{"formula": "GaN", "case": "complex formed by Ga-site Mn and Ga-site Sc, charge +1, spin 3/2, about Cs symmetry, nucleus: N with 1 Mn at 1.96 Å and 3 Ga at 1.97 to 1.98 Å, 1.96 Å from the atom with the most spin", "xc": "HSE06 hybrid DFT", "¹⁴N principal hyperfine coupling constant (smallest in magnitude) [MHz]": 5.95, "¹⁴N A-tensor eigenvalue of intermediate magnitude [MHz]": 6.04, "A(¹⁴N) principal value (largest in magnitude) [MHz]": 11.0, "core-polarization contribution to the ¹⁴N isotropic hyperfine coupling constant [MHz]": -0.91}